Computed values

r2SCAN predicts that a Zn atom (bonded to 4 O; 3.98 Å from the defect) at an O vacancy holding one H (charge +1; as H on metal; the missing O was bonded to 1 In, 1 Ga and 2 Zn; nearest metals Ga at 2.0 Å, Zn at 2.2 Å, Zn at 2.4 Å, In at 3.0 Å and Ga at 3.1 Å) in amorphous InGaZnO4 (remark: such values missed their lab check; a learned potential made the glass) has a ⁶⁷Zn quadrupole coupling constant (C_Q) of 16.3 MHz and an EFG asymmetry parameter η of 0.38.